Computed values

Within ωB97M-V/SMD//B3LYP-D4 with 12 explicit outer waters, [Pt(C3H4N2)(OH)(H2O)2]+ in water (square planar, singlet, ligand bound by 1 ring N, protonated at ring N; ligand, in any protonation state: imidazole) is found to have a net IAO charge on the outer-sphere waters of 0.27 e. the gas-phase reaction SiMe3(NMe2) + H2O → SiMe3(OH) + HNMe2 was studied in ωB97M-V//PBE0-D3(BJ) in PySCF (remark: not checked against measurements), where its reaction enthalpy ΔHr at T = 298 K equals -44.6 kJ mol⁻¹. Within ωB97X-D3(BJ), the transition structure for the gas-phase addition of HfI4 to the OSiH2OSiH2OSiH2 ring to form Hf(OSiH2OSiH2OSiH2I)I3 (singlet path; second reactant: a molecular model of a siloxane ring of three Si; surface modeled: silica) is found to have an imaginary frequency ν‡ (absolute value) of 80 cm⁻¹ and a Hirshfeld group charge Q of the atoms originating from the first reactant of 0.13 e. An In atom (bonded to 5 O at 2.06 to 2.22 Å) in a-InGaZnO4 cooled at a rate of 270 × 10¹² K/s (defect-free, quenched sample 8) was studied in LAK on r2SCAN geometries (remark: such values missed their lab check, which had only other elements; a learned potential made the glass), where its ¹¹⁵In NQCC (C_Q) equals -213 MHz.